We ran r²SCAN on barringerite (Fe₂P) and found that its self-consistent anisotropy field B_a at the r2SCAN level is 3.5 T, its theoretical limit of the maximum energy product (self-consistent r2SCAN) is 247 kJ/m³ and its magnetization μ_0M (r2SCAN) is 1.12 T.